DFT results

At the LDA level, substitutional zinc on the iron site in tetragonal Ni-Fe compound Ni$_3$Fe [I4/mmm, No. 139] (12.5% Zn) shows a density of states within about 0.4 eV of the Fermi energy of 1.071 states/eV per atom, a DOS spin polarization near E$_F$ of -52.28 %, a net spin magnetic moment per cell of 32.7 μB and a max. atomic spin moment m$_s$ of 2.801 μB.
At the r²SCAN level, substitutional silver on the gold site in tetragonal strontium gold silicide SrAuSi$_3$ [I4mm, No. 107] (1 in 5) shows a density of states within about 0.4 eV of the Fermi energy of 0.263 states/eV per atom.
According to WC+SOC, Ag substituting for Au in Au [Cmcm] (under +0.8% of biaxial strain in the (11-20) plane, 12.5% Ag) (remark: doubtful) has a density of states within about 0.4 eV of the Fermi energy of 0.314 states/eV per atom.
According to r²SCAN, a two-dimensional (2D) nanosheet of tantalum(IV) sulfide (TaS$_2$) has a density of states within about 0.4 eV of the Fermi energy of 0.445 states/eV per atom.